Calculated properties

Rb₂SeI₄ [I4/mmm] was studied in HSE06 hybrid DFT (remark: without LO-TO splitting), where its highest phonon wavenumber at q = 0 (without LO–TO splitting) equals 139 1/cm.
Within PET-MAD-S 1.6 (machine-learned potential), intermetallic HfTaW [Imma] (remark: without LO-TO splitting) is found to have a highest phonon wavenumber at q = 0 (without LO–TO splitting) of 228 1/cm.
Within optB88-vdW, intermetallic ZrIrCuIn [F4̄3m] (remark: without LO-TO splitting) is found to have a highest phonon wavenumber at q = 0 (without LO–TO splitting) of 178 1/cm.
CdHgSe2 [P4/mmm] was studied in HSE06 hybrid DFT (remark: without LO-TO splitting), where its highest phonon wavenumber at q = 0 (without LO–TO splitting) equals 152 1/cm.
intermetallic RhPt₂Pd [P4/mmm] was studied in r2SCAN meta-GGA (remark: without LO-TO splitting), where its highest phonon wavenumber at q = 0 (without LO–TO splitting) equals 213 1/cm.
NiCo2Ga3 [P4/mmm] was studied in r2SCAN meta-GGA (remark: without LO-TO splitting), where its highest phonon wavenumber at q = 0 (without LO–TO splitting) equals 253 1/cm.
Ga₂ZnGeN₄ [I4̄2m] was studied in DFT (PBEsol) (remark: without LO-TO splitting), where its highest phonon wavenumber at q = 0 (without LO–TO splitting) equals 713 1/cm.
TaVSi2P2 [P4mm] (on the lattice of TaVSi2As2) was studied in DFT (PBEsol) (remark: without LO-TO splitting), where its highest phonon wavenumber at q = 0 (without LO–TO splitting) equals 453 1/cm.